We ran r²SCAN on tetragonal Ag2MgGeS4 in #121 and found that its calculated electronic band gap is 1.31 eV.